Simulation summary

formula; symmetry; theory; K0 [GPa]
Pb2SiGe2; Cm; r2SCAN meta-GGA; 48
Ge4C; C2/m; DFT (PBEsol); 92